{"compound": "amorphous indium gallium zinc oxide with an atomic ratio of In:Ga:Zn = 1:3:2", "system": "O atom (neighbours Zn at 1.97 Å (which has 4 O), Zn at 2.00 Å (4 O), Zn at 2.07 Å (4 O), In at 2.09 Å (5 O)), non-defective cell, melt-quench realization 4, spectrum broadened by 1 eV, photon energies calibrated using the experimental ZnO peak", "method": "r2SCAN with a full core hole", "remark": "not checked against measurements; a learned potential made the glass", "O K-edge XANES peak height (absolute cross section, peak 1 of 3) [Mb]": 0.97, "O K-edge XAS intensity at the top of peak 2 of 3 (as a cross section) [Mb]": 0.99, "O K-edge XANES peak cross-section (peak 3 of 3) [Mb]": 0.41}
{"compound": "gas-phase reaction VCl3I → VCl3 + I", "method": "ωB97M-V//PBE0-D3(BJ)", "remark": "unsure, as CCSD(T) disagrees", "bond dissociation energy at 298 K (as an enthalpy) [kJ mol⁻¹]": 124.3, "Gibbs free energy of reaction at 298 K and 1 bar [kJ mol⁻¹]": 85, "Gibbs free energy of reaction at 500 K and 1 bar [kJ mol⁻¹]": 58, "Gibbs free energy of reaction at 700 K and 1 bar [kJ mol⁻¹]": 31}
{"compound": "Be-doped rock-salt MgO (4 Be replacing Mg in 16 formula units)", "system": "lowest arrangement found, stress-free, space group Pmn21, pseudocubic axes a ≤ b ≤ c", "method": "r2SCAN+rVV10", "remark": "not checked against measurements; includes local shifts around the defects", "mean Mg polar displacement along the a axis [Å]": 0.081, "avg. Mg polar shift ∥ b [Å]": 0.081, "average polar displacement of Mg along c [Å]": 0.000, "ionic dipole moment per unit volume from formal charges [μC/cm²]": 42.3}
{"compound": "amorphous ZrO2", "system": "one Ne atom", "method": "r2SCAN on r2SCAN+rVV10 geometries", "remark": "not checked against measurements; a learned potential made the glass", "median lowest-site insertion energy E_ins (5 cells, free-gas reference, negative = bound) [eV]": 0.44}